First-principles data

1. amorphous oxide of In and Ga in the atomic ratio 2:1, In atom (bonded to 6 O at 2.11 to 2.27 Å), defect-free, quenched sample 7: r2SCAN (remark: such values missed their lab check, which had only other elements; a learned potential made the glass) quadrupole coupling C_Q of ¹¹⁵In -137 MHz, field-gradient asymmetry η 0.66
2. amorphous oxide of In and Zn in the atomic ratio 2:1, In atom (bonded to 5 O; to 6 O without the defect; 2.41 Å from the defect) at an O vacancy holding one H (charge +1; as H on metal; the missing O was bonded to 3 In and 1 Zn; nearest metals In at 2.3 Å, In at 2.4 Å, In at 2.4 Å, Zn at 2.7 Å and In at 2.9 Å): HSE06 on r2SCAN geometries (remark: such values missed their lab check, which had only other elements; a learned potential made the glass; the structure isn't a minimum in HSE06; includes a lasting rearrangement of the glass) quadrupole coupling C_Q of ¹¹⁵In -186 MHz
3. amorphous-phase In₂O₃, In atom (bonded to 6 O; to 5 O without the defect; 2.61 Å from the defect) at an O vacancy holding two H (charge +2; as one H on metal and a hydroxyl; the missing O was bonded to 4 In; nearest metals In at 2.1 Å, In at 2.1 Å, In at 2.4 Å, In at 2.6 Å and In at 3.5 Å): LAK on r2SCAN geometries (remark: such values missed their lab check, which had only other elements; a learned potential made the glass) quadrupole coupling C_Q of ¹¹⁵In -285 MHz
4. amorphous oxide with a metal composition of In:Ga:Zn = 10:1:1, In atom (bonded to 6 O at 2.14 to 2.39 Å), defect-free, quenched sample 5: HSE06 on r2SCAN geometries (remark: such values missed their lab check, which had only other elements; a learned potential made the glass) quadrupole coupling C_Q of ¹¹⁵In -121 MHz
5. amorphous In-Ga oxide (In:Ga = 1:1), In atom (bonded to 6 O at 2.08 to 2.39 Å), defect-free, quenched sample 8: HSE06 on r2SCAN geometries (remark: such values missed their lab check, which had only other elements; a learned potential made the glass) quadrupole coupling C_Q of ¹¹⁵In 272 MHz
6. amorphous oxide with a metal composition of In:Ga:Zn = 4:1:1, In atom (bonded to 6 O at 2.16 to 2.41 Å), defect-free, quenched sample 5: r2SCAN (remark: such values missed their lab check, which had only other elements; a learned potential made the glass) quadrupole coupling C_Q of ¹¹⁵In 268 MHz, field-gradient asymmetry η 0.32
7. amorphous In-Ga-Zn oxide (In:Ga:Zn = 3:2:1), In atom (bonded to 6 O at 2.07 to 2.29 Å) (the higher in coupling of 2 such), defect-free, quenched sample 5: r2SCAN (remark: such values missed their lab check, which had only other elements; a learned potential made the glass) quadrupole coupling C_Q of ¹¹⁵In -222 MHz, field-gradient asymmetry η 0.23
8. amorphous oxide with a metal composition of In:Ga:Zn = 2:1:3, In atom (bonded to 5 O; 3.29 Å from the defect) at interstitial H (charge +1; as a hydroxyl; nearest metals Zn at 2.2 Å, Zn at 2.4 Å, Zn at 2.4 Å, Zn at 2.5 Å and Zn at 3.2 Å): LAK on r2SCAN geometries (remark: such values missed their lab check, which had only other elements; a learned potential made the glass; includes a lasting rearrangement of the glass) quadrupole coupling C_Q of ¹¹⁵In -259 MHz
9. amorphous In-Ga-Zn oxide (In:Ga:Zn = 3:1:1), In atom (with a share of the trapped electrons; neighbours O at 2.03, 2.10, 2.26 and 2.52 Å; nearest metal In at 2.85 Å; 1.89 Å from the defect) at an O vacancy (charge 0; the missing O was bonded to 4 In; nearest metals In at 1.8 Å, In at 1.9 Å, In at 2.3 Å, In at 2.8 Å and Zn at 3.8 Å): r2SCAN (remark: such values missed their lab check, which had only other elements; a learned potential made the glass; the structure isn't a minimum in HSE06; includes a lasting rearrangement of the glass; the sign means little, as η is near 1) quadrupole coupling C_Q of ¹¹⁵In 259 MHz, field-gradient asymmetry η 1
10. amorphous oxide with a metal composition of In:Ga:Zn = 2:3:1, In atom (bonded to 6 O; 3.26 Å from the defect) at an O vacancy holding two H (charge 0; as two H on metals; the missing O was bonded to 1 In and 2 Ga; nearest metals Ga at 2.0 Å, In at 2.1 Å, Ga at 2.5 Å, In at 3.0 Å and Ga at 3.4 Å): HSE06 on r2SCAN geometries (remark: such values missed their lab check, which had only other elements; a learned potential made the glass; the sign means little, as η is near 1) quadrupole coupling C_Q of ¹¹⁵In 192 MHz
11. amorphous oxide of In and Zn in the atomic ratio 1:2, In atom (bonded to 6 O; 3.31 Å from the defect) at interstitial H (charge -1; as a hydroxyl; nearest metals Zn at 2.2 Å, In at 2.5 Å, Zn at 2.5 Å, Zn at 2.6 Å and Zn at 2.7 Å): LAK on r2SCAN geometries (remark: such values missed their lab check, which had only other elements; a learned potential made the glass; it may ionize in a larger cell; metals trap two of the electrons, and in HSE06 such forms are almost never as stable as charge +1; includes a lasting rearrangement of the glass) quadrupole coupling C_Q of ¹¹⁵In -97 MHz
12. amorphous oxide of In and Ga in the atomic ratio 3:1, In atom (bonded to 6 O; 3.69 Å from the defect) at interstitial H (charge +1; as a hydroxyl; nearest metals Ga at 2.5 Å, In at 2.5 Å, In at 2.6 Å, In at 2.6 Å and In at 3.1 Å): HSE06 on r2SCAN geometries (remark: such values missed their lab check, which had only other elements; a learned potential made the glass) quadrupole coupling C_Q of ¹¹⁵In 119 MHz